Within r²SCAN, Mg on Si's site next to S on O's site in α-quartz SiO2 (P3221) (remark: the host may rearrange around Mg_Si(+1); a lower state of Mg_Si(+1) may be missing) is found to have a pair binding energy (Mg_Si⁺¹ + S_O⁺¹ -> (Mg_Si-S_O)⁺², positive means attraction) of 6.07 eV.

The Sr–F complex (Sr_Hf–F_O) in monoclinic HfO2 (#14) was studied in r²SCAN (remark: the host may rearrange around F_O–Sr_Hf(+1); the host may rearrange around Sr_Hf(0)), where its pair binding energy (F_O⁺¹ + Sr_Hf⁰ -> (F_O-Sr_Hf)⁺¹, positive means attraction) equals 0.64 eV.

Within r²SCAN, the (010) surface of YLiKF5 (#14) (top layer F, then K, F, F and F, from the bulk band edges) is found to have an electron affinity (EA) of 0.12 eV.

Within HSE06, interstitial Ti in rhombohedral Sb2Te3 (R-3m) is found to have an E_ZPL (hole capture, initial charge +2) of 0.25 eV, a reorganization energy for hole capture by the q = +2 defect of 0.26 eV, a mean phonon energy E_ph for capture of a hole by the +2 charge state of 13 meV, a Huang–Rhys factor (lower bound) for hole capture in the +2 charge state of 21.1 and a classical hole capture barrier (q = +2) of 0.00 eV.